Simulation summary

Q: What does PBE give for a (100)-oriented surface of TiNbB₂ (titanium niobium boride) (space group Pmn2₁) (9.3 Å thin film)?
A: The mean nearest-neighbour (NN) spacing is 2.050 Å, the film thickness (nucleus to nucleus) is 7.768 Å and the shortest interatomic contact is 1.740 Å.

Task: estimate the PET-OMat-S (machine-learned potential) result for an In-on-Ni substitution in NiSnSb₂ (nickel tin antimonide) (space group R3m) (1 in every 7 substituted).
Answer: ΔE_sub -0.76 eV

Task: estimate the rSCAN result for PbCsICl₂ (space group P4/mmm).
Answer: harmonic mean of the directional hole effective masses 0.183 m₀

Q: What does LDA give for a (010)-oriented surface of Mg₅ZnO₆ (magnesium zinc oxide) (space group Cmmm) (12.7 Å thin film)?
A: The E_vac − E_VBM is 4.62 eV.

Task: estimate the PBE result for SnPtSSe3 (space group C2/m) (remark: doubtful: it includes the strain energy of another functional's geometry).
Answer: formation energy from the elements -0.36 eV/atom

Q: What does MS2 give for neutral H at an interstitial site in SnGeO₄ (space group P3̄m1) (supercell size: 24 atoms)?
A: The calculated widest gap in the density of states around EF is 1.690 eV and the calculated energy gap between occupied and unoccupied states is 0.000 eV.

Q: What does PBE give for neutral antisite Al on the P sublattice (site 3 of 3) in Al₃GaP₃As (space group Pmm2) (supercell size: 32 atoms)?
A: The average outward breathing displacement of the defect's nearest neighbours is 0.156 Å and the maximum host-atom displacement is 0.193 Å.

Task: estimate the r2SCANh result for 4H-barium manganite (remark: not the ground state).
Answer: calculated Eg 1.93 eV